Relaxed structures from a DFT study of W on C's site at the 30° Shockley partial in C (Fd-3m)

They can include metastable forms and reference structures, such as a clean host or a free molecule. Learned potentials proposed many of the starting structures, and made any amorphous part.

The defect in the dipole's cell (C575W), relaxed in r2SCAN:
576
Lattice="13.4648 -12.3769 0.6472 12.7765 12.3769 -0.4994 0 0 10.0687" pbc="T T T"
C 7.863 5.9 -0.156
C 10.813 3.852 -0.055
C 15.178 3.865 -0.057
C 7.861 4.345 -0.148
C 16.618 4.39 -0.093
C 12.258 5.91 -0.051
C 16.609 5.919 -0.097
C 9.335 6.422 -0.095
C 13.712 6.424 -0.051
C 18.054 6.437 -0.14
C 9.354 7.974 -0.07
C 9.401 1.782 -0.023
C 13.771 1.804 0.001
C 10.847 2.311 -0.019
C 12.267 4.369 -0.046
C 13.724 7.963 -0.033
C 10.834 8.483 -0.025
C 15.173 8.474 -0.046
C 10.904 10.029 0.041
C 15.199 10.012 -0.006
C 8.115 -0.291 0.132
C 9.506 0.238 0.074
C 12.356 10.546 0.051
C 8.14 -1.852 0.202
C 16.787 -1.805 0.208
C 18.373 -4.412 0.347
C 6.736 -3.939 0.305
C 6.735 -2.453 0.299
C 5.28 -4.425 0.367
C 19.879 -3.928 0.466
C 19.869 -2.402 0.528
C 3.854 -1.858 0.467
C 21.414 -1.79 0.645
C 3.886 -0.281 0.561
C 2.506 0.251 0.625
C 2.628 1.814 0.744
C 25.888 -0.261 0.77
C 24.469 0.272 0.805
C 4.128 2.314 0.808
C 21.509 -0.225 0.867
C 4.158 3.857 0.871
C 21.666 2.392 0.98
C 21.68 3.915 0.997
C 5.643 4.347 0.991
C 20.229 1.901 1.087
C 8.609 3.836 1.148
C 17.35 3.88 1.146
C 18.786 4.414 1.09
C 18.781 5.934 1.092
C 7.132 6.413 1.079
C 6.026 -0.436 1.2
C 7.182 1.743 1.158
C 15.945 1.812 1.226
C 8.639 2.292 1.191
C 13.033 2.316 1.25
C 17.375 2.338 1.167
C 13.001 3.857 1.219
C 10.072 4.362 1.185
C 14.447 4.375 1.204
C 10.066 5.909 1.179
C 14.438 5.912 1.199
C 11.53 6.423 1.206
C 15.885 6.428 1.176
C 11.547 7.966 1.229
C 15.891 7.958 1.19
C 13.009 8.48 1.241
C 14.569 -0.255 1.321
C 18.906 -0.235 1.265
C 11.653 0.253 1.328
C 16.004 0.266 1.283
C 11.59 1.796 1.262
C 13.053 10.024 1.288
C 14.503 10.539 1.284
C 11.752 -10.537 1.383
C 13.207 -10.026 1.386
C 13.237 -8.484 1.429
C 14.698 -7.977 1.449
C 13.225 -3.86 1.443
C 13.185 -2.317 1.41
C 10.283 -1.814 1.415
C 14.62 -1.801 1.404
C 10.224 -0.271 1.357
C 7.346 0.203 1.351
C 20.215 0.424 1.437
C 10.348 -7.956 1.464
C 10.35 -6.425 1.475
C 14.706 -6.434 1.469
C 7.454 -5.933 1.549
C 11.796 -5.912 1.458
C 16.169 -5.928 1.506
C 7.449 -4.414 1.549
C 11.782 -4.375 1.45
C 16.156 -4.381 1.499
C 8.884 -3.88 1.491
C 8.858 -2.343 1.46
C 17.583 -2.319 1.519
C 6.01 -1.908 1.547
C 19.118 -6.472 1.641
C 17.621 -3.87 1.551
C 19.072 -1.791 1.6
C 20.61 -4.419 1.736
C 4.559 -3.913 1.651
C 4.575 -2.391 1.669
C 22.09 -3.885 1.827
C 4.739 0.213 1.795
C 22.131 -2.331 1.891
C 23.633 -1.822 1.942
C 1.788 -0.269 1.867
C 0.37 0.261 1.903
C 23.744 -0.254 2.045
C 22.358 0.276 2.101
C 4.865 1.763 2.062
C 22.388 1.857 2.186
C 6.386 2.243 2.309
C 19.502 2.451 2.333
C 6.385 3.816 2.297
C 19.501 3.94 2.332
C 20.957 4.428 2.277
C 18.092 1.852 2.42
C 7.862 4.344 2.372
C 16.62 4.39 2.418
C 7.861 5.902 2.364
C 16.61 5.92 2.416
C 9.332 6.425 2.424
C 18.056 6.437 2.375
C 9.346 7.979 2.449
C 18.117 0.284 2.482
C 9.393 1.78 2.497
C 13.773 1.804 2.515
C 10.843 2.308 2.5
C 15.208 2.325 2.485
C 10.811 3.85 2.463
C 15.179 3.865 2.457
C 12.266 4.368 2.471
C 12.258 5.909 2.466
C 13.713 6.425 2.465
C 13.726 7.964 2.483
C 10.822 8.486 2.491
C 15.179 8.477 2.47
C 10.864 10.033 2.543
C 15.214 10.018 2.508
C 13.914 -10.549 2.632
C 12.397 -0.258 2.594
C 16.721 -0.242 2.566
C 9.466 0.24 2.605
C 13.829 0.261 2.569
C 12.336 10.548 2.561
C 11.048 -10.012 2.666
C 15.386 -10.036 2.657
C 11.068 -8.473 2.703
C 15.421 -8.494 2.709
C 12.518 -7.965 2.697
C 12.524 -6.426 2.713
C 9.625 -5.915 2.745
C 13.977 -5.915 2.721
C 9.614 -4.384 2.737
C 13.962 -4.374 2.713
C 11.051 -3.863 2.707
C 15.414 -3.861 2.729
C 11.018 -2.323 2.675
C 15.372 -2.317 2.686
C 8.118 -1.834 2.725
C 12.448 -1.803 2.652
C 16.819 -1.793 2.701
C 8.023 -0.3 2.66
C 16.896 -7.992 2.762
C 8.181 -6.433 2.784
C 16.907 -6.442 2.784
C 18.377 -4.373 2.848
C 6.716 -3.896 2.826
C 6.702 -2.352 2.82
C 18.38 -5.935 2.858
C 5.278 -4.416 2.884
C 19.861 -3.851 2.927
C 19.86 -2.272 2.908
C 3.891 -1.857 2.981
C 21.404 -1.781 3.133
C 3.992 -0.3 3.065
C 2.554 0.247 3.124
C 20.264 0.432 3.152
C 25.873 -0.26 3.293
C 21.58 -0.222 3.317
C 24.452 0.271 3.328
C 2.641 1.811 3.255
C 4.134 2.308 3.32
C 4.162 3.858 3.384
C 20.252 1.908 3.512
C 21.676 2.4 3.475
C 21.684 3.921 3.507
C 5.644 4.353 3.504
C 18.784 4.422 3.614
C 18.781 5.939 3.615
C 7.121 6.439 3.583
C 18.953 -0.19 3.719
C 7.16 1.735 3.685
C 15.938 1.822 3.745
C 8.632 2.285 3.71
C 17.364 2.363 3.682
C 8.605 3.833 3.665
C 13.001 3.857 3.735
C 17.344 3.893 3.663
C 10.07 4.361 3.702
C 14.446 4.376 3.719
C 10.064 5.91 3.695
C 14.437 5.912 3.715
C 11.529 6.423 3.721
C 15.883 6.428 3.691
C 11.545 7.967 3.742
C 15.889 7.957 3.707
C 14.561 -0.25 3.841
C 11.656 0.254 3.837
C 15.987 0.276 3.805
C 11.591 1.797 3.777
C 13.032 2.317 3.765
C 13.009 8.481 3.753
C 13.051 10.025 3.793
C 14.505 10.539 3.791
C 11.746 -10.538 3.902
C 13.205 -10.024 3.905
C 13.236 -8.482 3.946
C 13.186 -2.316 3.922
C 10.285 -1.813 3.927
C 14.621 -1.797 3.912
C 10.231 -0.269 3.865
C 7.27 0.201 3.936
C 10.35 -7.953 3.978
C 14.699 -7.973 3.966
C 10.352 -6.422 3.991
C 14.708 -6.429 3.986
C 11.797 -5.91 3.975
C 16.172 -5.919 4.021
C 11.783 -4.373 3.967
C 16.161 -4.37 4.011
C 8.885 -3.879 4.002
C 13.226 -3.858 3.959
C 8.86 -2.343 3.973
C 17.59 -2.292 3.998
C 19.072 -1.736 4.012
C 7.455 -5.93 4.058
C 7.45 -4.413 4.056
C 17.626 -3.847 4.056
C 19.116 -6.457 4.152
C 20.59 -4.363 4.234
C 4.555 -3.916 4.173
C 4.566 -2.398 4.205
C 5.985 -1.903 4.158
C 22.076 -3.866 4.344
C 22.11 -2.312 4.406
C 1.799 -0.27 4.369
C 4.659 0.22 4.378
C 0.381 0.262 4.406
C 23.612 -1.812 4.456
C 5.97 -0.432 4.524
C 23.697 -0.246 4.574
C 22.255 0.304 4.624
C 4.843 1.774 4.591
C 22.355 1.863 4.702
C 6.378 2.257 4.828
C 19.53 2.372 4.84
C 6.381 3.823 4.812
C 19.519 3.91 4.842
C 20.96 4.426 4.792
C 18.098 1.874 4.916
C 7.859 4.349 4.882
C 16.613 4.401 4.933
C 7.858 5.909 4.87
C 16.607 5.925 4.932
C 9.33 6.429 4.936
C 18.054 6.44 4.892
C 18.179 0.361 4.958
C 9.401 1.782 5.011
C 13.768 1.806 5.033
C 10.846 2.311 5.016
C 15.201 2.332 5.001
C 10.813 3.852 4.979
C 15.175 3.87 4.974
C 12.266 4.37 4.987
C 12.258 5.911 4.982
C 13.712 6.425 4.982
C 9.344 7.984 4.962
C 13.723 7.964 4.999
C 10.826 8.488 5.001
C 15.173 8.474 4.987
C 10.887 10.033 5.042
C 15.199 10.013 5.026
C 13.919 -10.548 5.144
C 12.391 -0.258 5.112
C 16.742 -0.222 5.057
C 9.506 0.238 5.109
C 13.821 0.262 5.086
C 12.349 10.548 5.064
C 11.036 -10.014 5.183
C 15.389 -10.036 5.171
C 11.064 -8.473 5.219
C 15.423 -8.493 5.223
C 12.517 -7.965 5.214
C 12.524 -6.424 5.23
C 13.978 -5.913 5.237
C 13.964 -4.371 5.228
C 11.052 -3.861 5.225
C 15.415 -3.853 5.241
C 11.018 -2.322 5.193
C 15.367 -2.306 5.187
C 8.141 -1.851 5.237
C 12.452 -1.802 5.169
C 16.799 -1.776 5.186
C 8.115 -0.291 5.166
C 16.897 -7.991 5.276
C 8.18 -6.428 5.3
C 16.907 -6.438 5.298
C 9.625 -5.913 5.262
C 9.613 -4.382 5.255
C 6.736 -3.938 5.339
C 6.735 -2.452 5.333
C 18.378 -5.926 5.371
C 5.28 -4.424 5.4
C 18.372 -4.357 5.358
C 19.839 -3.818 5.435
C 19.814 -2.22 5.376
C 3.855 -1.858 5.5
C 3.886 -0.281 5.594
C 21.378 -1.75 5.667
C 2.506 0.252 5.658
C 25.888 -0.26 5.795
C 24.471 0.275 5.829
C 2.628 1.815 5.778
C 4.128 2.315 5.841
C 21.51 -0.197 5.893
C 4.158 3.86 5.903
C 21.668 2.408 6.005
C 21.682 3.926 6.027
C 5.642 4.354 6.019
C 20.228 1.934 6.111
C 18.784 4.427 6.122
C 18.781 5.941 6.126
C 7.124 6.435 6.087
C 6.026 -0.435 6.235
C 18.827 -0.107 6.216
C 7.182 1.744 6.192
C 8.638 2.294 6.224
C 17.356 2.389 6.187
C 8.607 3.84 6.179
C 17.34 3.906 6.173
C 10.071 4.365 6.217
C 14.446 4.377 6.238
C 10.064 5.913 6.211
C 14.437 5.913 6.233
C 11.529 6.426 6.238
C 15.884 6.429 6.21
C 15.891 7.959 6.224
C 15.987 0.284 6.311
C 11.59 1.797 6.297
C 15.936 1.831 6.256
C 13.032 2.317 6.284
C 13.001 3.858 6.253
C 11.545 7.97 6.258
C 13.008 8.482 6.271
C 13.048 10.025 6.313
C 14.5 10.539 6.313
C 11.753 -10.534 6.412
C 13.208 -10.024 6.418
C 13.195 -2.314 6.441
C 10.285 -1.813 6.45
C 14.636 -1.792 6.43
C 18.905 -1.613 6.367
C 10.225 -0.27 6.392
C 14.565 -0.247 6.351
C 7.346 0.203 6.385
C 11.654 0.254 6.363
C 20.202 0.465 6.436
C 13.238 -8.482 6.462
C 10.35 -7.951 6.496
C 14.7 -7.974 6.482
C 10.353 -6.421 6.508
C 14.709 -6.429 6.501
C 11.799 -5.909 6.492
C 16.171 -5.92 6.536
C 11.786 -4.372 6.484
C 16.161 -4.366 6.525
C 8.885 -3.878 6.525
C 13.23 -3.856 6.476
C 8.86 -2.342 6.495
C 17.55 -2.268 6.48
C 7.455 -5.928 6.583
C 7.45 -4.411 6.583
C 17.62 -3.84 6.568
C 6.01 -1.907 6.581
C 19.113 -6.458 6.666
C 20.584 -4.374 6.744
C 4.558 -3.913 6.685
C 4.575 -2.39 6.703
C 4.738 0.214 6.829
C 22.087 -3.868 6.861
C 22.189 -2.316 6.915
C 23.667 -1.817 6.944
C 1.787 -0.27 6.898
C 0.37 0.261 6.934
C 23.757 -0.243 7.065
C 22.377 0.315 7.114
C 4.864 1.764 7.096
C 22.396 1.876 7.209
C 6.385 2.246 7.341
C 6.384 3.82 7.328
C 20.959 4.436 7.311
C 18.075 0.406 7.449
C 18.066 1.916 7.426
C 19.498 2.475 7.36
C 19.502 3.954 7.366
C 7.859 4.351 7.399
C 7.859 5.912 7.388
C 18.056 6.438 7.412
C 9.393 1.781 7.531
C 10.843 2.309 7.534
C 15.206 2.33 7.522
C 10.811 3.852 7.496
C 15.178 3.869 7.494
C 12.266 4.369 7.505
C 16.617 4.395 7.457
C 12.258 5.911 7.499
C 16.609 5.923 7.454
C 9.332 6.428 7.455
C 13.713 6.425 7.499
C 9.349 7.981 7.48
C 13.725 7.965 7.517
C 10.828 8.488 7.522
C 15.178 8.477 7.504
C 15.211 10.017 7.541
C 12.4 -0.258 7.629
C 16.714 -0.208 7.588
C 9.467 0.241 7.639
C 13.83 0.262 7.604
C 13.773 1.806 7.551
C 10.886 10.033 7.576
C 12.344 10.547 7.593
C 13.913 -10.549 7.664
C 11.053 -10.004 7.696
C 15.384 -10.037 7.69
C 11.072 -8.468 7.735
C 15.419 -8.497 7.742
C 12.52 -7.962 7.73
C 12.526 -6.423 7.747
C 13.967 -4.37 7.746
C 11.054 -3.862 7.742
C 11.022 -2.322 7.709
C 15.39 -2.306 7.725
C 12.456 -1.802 7.686
C 16.841 -1.765 7.724
C 8.024 -0.3 7.694
C 16.891 -7.997 7.794
C 16.899 -6.452 7.815
C 8.183 -6.429 7.818
C 9.627 -5.912 7.78
C 13.979 -5.913 7.754
C 9.616 -4.383 7.772
C 15.422 -3.856 7.763
C 8.118 -1.833 7.759
C 18.362 -5.947 7.886
C 5.278 -4.415 7.919
C 18.357 -4.395 7.878
C 6.716 -3.895 7.861
C 19.815 -3.923 7.949
C 6.702 -2.351 7.855
C 3.889 -1.857 8.015
W 19.887 -1.843 8.071
C 3.991 -0.301 8.099
C 20.257 0.459 8.121
C 21.77 -1.695 8.239
C 2.553 0.246 8.158
C 25.877 -0.26 8.327
C 2.639 1.809 8.289
C 21.669 -0.187 8.353
C 24.458 0.271 8.362
C 4.133 2.307 8.354
C 4.16 3.855 8.418
C 20.263 1.921 8.537
C 21.683 2.408 8.508
C 21.688 3.925 8.541
C 5.643 4.349 8.537
C 18.891 -0.067 8.572
C 7.13 6.425 8.621
C 7.16 1.737 8.719
C 8.631 2.287 8.743
C 17.365 2.36 8.723
C 8.604 3.836 8.698
C 17.345 3.891 8.708
C 10.07 4.362 8.735
C 18.785 4.42 8.653
C 10.065 5.909 8.729
C 18.781 5.938 8.653
C 15.883 6.427 8.729
C 15.889 7.956 8.743
C 15.992 0.275 8.843
C 11.592 1.797 8.812
C 15.94 1.821 8.785
C 13.033 2.317 8.801
C 13.001 3.857 8.77
C 14.447 4.375 8.756
C 14.437 5.912 8.751
C 11.53 6.424 8.756
C 11.548 7.967 8.778
C 13.01 8.481 8.789
C 13.052 10.024 8.833
C 14.504 10.539 8.829
C 11.747 -10.537 8.936
C 13.204 -10.026 8.939
C 10.232 -0.269 8.899
C 14.567 -0.251 8.88
C 11.658 0.254 8.872
C 13.235 -8.484 8.981
C 10.353 -7.95 9.013
C 14.695 -7.978 9
C 10.354 -6.421 9.026
C 14.703 -6.438 9.021
C 11.799 -5.909 9.01
C 11.785 -4.373 9.001
C 8.886 -3.879 9.036
C 13.229 -3.858 8.994
C 8.861 -2.343 9.007
C 13.193 -2.316 8.958
C 10.287 -1.813 8.961
C 14.632 -1.797 8.954
C 7.27 0.202 8.97
C 7.455 -5.931 9.094
C 16.162 -5.936 9.056
C 7.45 -4.413 9.091
C 16.148 -4.396 9.052
C 17.599 -3.906 9.108
C 17.55 -2.369 9.133
C 19.115 -6.466 9.186
C 4.554 -3.916 9.208
C 4.564 -2.398 9.24
C 5.984 -1.904 9.192
C 20.598 -4.395 9.278
C 22.099 -3.874 9.381
C 1.798 -0.271 9.405
C 4.658 0.22 9.412
C 0.38 0.26 9.443
C 22.224 -2.315 9.488
C 18.96 -2.091 9.509
C 23.676 -1.82 9.535
C 5.97 -0.432 9.558
C 23.715 -0.245 9.622
C 4.842 1.773 9.625
C 22.272 0.32 9.672
C 22.36 1.867 9.745
C 6.382 3.819 9.848
C 20.96 4.419 9.829
C 6.378 2.255 9.863
C 19.536 2.345 9.879
C 19.52 3.896 9.88
C 18.208 0.266 9.981
C 18.115 1.824 9.963
C 15.207 2.326 10.04
C 12.393 -0.259 10.148
C 16.757 -0.255 10.1
C 13.825 0.26 10.124
C 13.917 -10.55 10.179
C 11.038 -10.013 10.221
C 15.387 -10.039 10.206
C 12.517 -7.966 10.249
C 11.018 -2.323 10.226
C 12.451 -1.803 10.204
C 11.065 -8.474 10.255
C 15.421 -8.498 10.258
C 16.894 -7.999 10.312
C 16.903 -6.453 10.336
C 8.179 -6.433 10.336
C 12.523 -6.427 10.265
C 9.624 -5.916 10.297
C 13.975 -5.918 10.273
C 9.612 -4.383 10.289
C 13.96 -4.377 10.266
C 11.051 -3.863 10.259
C 15.409 -3.867 10.284
C 15.358 -2.319 10.251
C 18.376 -5.954 10.415
